Calculated properties

Compound & Theory & Remark & Site-to-site standard deviation of the minimum single-hop barrier from metal-bound H to a hydroxyl, q = +1 [eV] & std. dev. of the lowest single-hop energy barrier over sites, H migration among metal sites, charge state +1 [eV] \\
\hline
an O vacancy holding one H in amorphous In-Sb oxide (In:Sb = 5:1) & DD-PBE0 & a learned potential made the glass; not checked against measurements; in r2SCAN it would probably ionise first at some sites & 0.58 & 0.65 \\